Calculated properties

compound; case; method; remark; result
amorphous indium zinc oxide with an atomic In:Zn ratio of 1:5; "In atom (bonded to 5 O; 2.76 Å from the defect) at an O vacancy holding two H (charge +2; as one H on metal and a hydroxyl; the missing O was bonded to 4 Zn; nearest metals Zn at 1.9 Å, Zn at 2.0 Å, Zn at 2.2 Å, Zn at 2.4 Å and Zn at 2.7 Å)"; DFT (r2SCAN); "not checked against measurements; a learned potential made the glass; without the cell's charged background, about 0.2 eV higher per unit of positive charge; with the core hole its sign may differ"; "In 1s XPS binding energy shift (initial-state approximation) referenced to the mean of all In sites in the defect-free film 0.34 eV; In 1s binding energy shift in the initial-state approximation, relative to the same atom without the defect 0.28 eV"
gaseous InH(OH)2; name: hydridodihydroxoindium; binary-encounter-Bethe (BEB) theory on G0W0 levels//ωB97X-D3(BJ); not checked against measurements; "total ionization cross section at an incident electron energy of 12 eV 0.167 Å²; total ionization cross section at an incident electron energy of 15 eV 1.07 Å²; total ionization cross section at an incident electron energy of 20 eV 2.79 Å²; total ionization cross section at an incident electron energy of 30 eV 5.26 Å²; total ionization cross section at an incident electron energy of 50 eV 7.83 Å²; total ionization cross section at an incident electron energy of 70 eV 8.66 Å²"
Si-Ge bond oxidation in SiGe (modeled as a Si(OH)3-Ge(GeH3)3 cluster) by peracetic acid (PAA) in aqueous solution; 3 further explicit waters, etchant at 1 mol/L, multistep oxidation; ωB97M-V/SMD//B3LYP-D4; "this method missed its lab check; ωB97M-V's barriers for Ge and SiGe are far above those from measured etch rates"; "ΔG‡(25 °C, largest rise from reactants or any earlier minimum) 68.4 kJ mol⁻¹; log10(k_Eyring/s⁻¹) per bond at 25 °C with 1 mol/L etchant 0.8; log10 of the bimolecular Eyring rate constant per bond (L mol⁻¹ s⁻¹, 25 °C, dilute limit) 0.8"
protonolysis reaction SiH(CH3)2(NH2)(g) + NH3(g) → SiH(CH3)(NH2)2(g) + CH4(g); -; r²SCAN-D4//ωB97X-D3(BJ); the same calculation in ωB97M-V missed its lab check on activation energies; activation enthalpy ΔH‡ at 298 K for the singlet pathway from isolated reactants 168.5 kJ mol⁻¹